First-principles data

Compound, Space group, System, experimental value, Functional, Remark, Result
B27 titanium monosilicide, -, -, -, GGA-PBEsol, -, volume 14.5 Å³/atom
titanium palladium silicide (TiPdSi2), #11, "(010) slab, 7.0 Å slab", -, GGA-PBEsol, -, work function 4.54 eV
hcp aluminium, #194, "V_Al⁰, 48-atom supercell, elemental reference states", "Al (Fm-3m): vacancy formation energy 0.7 eV (approximate, monovacancy enthalpy)", LDA, doubtful: it includes the strain energy of another functional's geometry, defect formation energy 0.62 eV
α-trisilicon tetranitride, -, "Si_i⁰, 28-atom host supercell, N-rich regime", -, LAK, doubtful: it includes the strain energy of another functional's geometry, defect formation energy 9.89 eV